Simulation summary

We ran r2SCAN+SOC on Hg_Al in Al2Cu5Ni (space group Fddd, No. 70) (1 in 8) and found that its mean density of states in a window of roughly ±0.4 eV centred on EF is 0.363 states/eV per atom.
When neutral V_C in ordered Zr2CSi0.5Sn0.5 (space group P-6m2, No. 187) (32-atom cell) is calculated with LDA, the mean density of states in a window of roughly ±0.4 eV centred on EF is 0.455 states/eV per atom.